Q: What does HSE06 give for tetragonal GeLaNb [P4/nmm, No. 129]?
A: The volume is 24 Å³ per atom.

Task: estimate the HSE06 result for tetragonal GePRu2Y [I4mm, No. 107].
Answer: density of states within about 0.2 eV of the Fermi level 0.273 states/eV per atom

Q: What does MACE-MPA-0 (machine-learned potential) give for luzonite (AsCu3S4) (+1% uniaxial strain along [100])?
A: The energy relative to the unstrained cell is 0.233 meV/atom and the uniaxial stress, positive in tension is 0.409 GPa.

Q: What does r2SCAN give for tetragonal GeMo2SiTa2 [P4mm, No. 99]?
A: The resistivity times mean free path, ρλ (along c) is 23.28 10⁻¹⁶ Ω m².

Q: What does HSE06 give for MoSiGe [P3212]?
A: The elastic Debye temperature is 597.3 K.

Q: What does r2SCAN give for Cd4In6O12Te [I-43m]?
A: The formation energy is -1.4 eV per atom.

Task: estimate the SevenNet-l3i5 (machine-learned potential) result for trigonal HfYZr [P3m1, No. 156].
Answer: shear modulus (Hill average) 18.38 GPa, Young's modulus (Hill average) 50.98 GPa, elastic constant C11 111.6 GPa, elastic constant C12 60.97 GPa, elastic constant C13 54.61 GPa and elastic constant C33 111.2 GPa

Q: What does HSE06 give for monoclinic Ge5SSeTe3 [Cm, No. 8] (-1% biaxial strain in the (001) plane)?
A: The lowest optical phonon at the zone centre (negative if imaginary) is 41.89 cm⁻¹.

Q: What does PBEsol give for triclinic AlF6RbSn [P1, No. 1]?
A: The volume is 16 Å³ per atom.

Task: estimate the r2SCAN result for tetragonal AlGaIn2Sb4 [P-4m2, No. 115].
Answer: hole mass (harmonic mean over directions) 0.074 m_e, shear modulus (Hill average) 27.14 GPa, Young's modulus (Hill average) 68.72 GPa, elastic constant C11 89.92 GPa and elastic constant C12 20.30 GPa

Q: What does r2SCAN give for M'-lutetium orthotantalate [P2/c, No. 13] (+2.4% biaxial strain in the (100) plane) (remark: without LO-TO splitting)?
A: The highest zone-center phonon is 820 cm⁻¹.

Task: estimate the HISS result for rhombohedral Ca2Cu3Si [R-3m, No. 166].
Answer: volume 18 Å³ per atom